Computed values

HZO (Pc, #7), Sr_Hf center, polar orthorhombic phase, Hf and Zr in alternate (001) planes, charge -1, spin 1/2, about C1 symmetry, nucleus: Sr with 8 O at 2.32 to 3.06 Å, part of the defect, 2.34 Å from the atom with the most spin by r²SCAN on HSE06 geometries (remark: this charge is never the stable one; the isotropic part lacks core polarization) -> a_iso(⁸⁷Sr) -23.9 MHz, dipolar hyperfine coupling constant T of ⁸⁷Sr (A∥ = a_iso + 2T) -6.91 MHz